formula & symmetry & system & functional & remark & E_form of the lowest-energy stoichiometric antisite pair [eV] \\
\hline
hexagonal HfCoGa intermetallic & P-62m, No. 189 & - & r2SCAN & - & 0.94 \\
tetragonal NiRh3 intermetallic & I4/mmm, No. 139 & - & r2SCAN & - & 0.24 \\
Fe3Co4Si & I4/mmm & - & r2SCAN & - & 0.03 \\
tetragonal MnPt7Ge2 (manganese platinum germanide) & I4/mmm, No. 139 & - & r2SCAN & - & 1.14 \\
tetragonal HoNiSb2 (holmium nickel antimonide) & P4/nmm, No. 129 & - & r2SCAN & another defect is cheaper & 2.61 \\
tetragonal CuBe2GaSe4 (copper beryllium gallium selenide) & I-4, No. 82 & elements: metals & r²SCAN+rVV10 & - & 0.33 \\
SrRh2Zn9 & I41/amd & - & r2SCAN & - & 0.43 \\
LiGdMo2O8 & P2/c & - & r2SCAN & - & 1.03 \\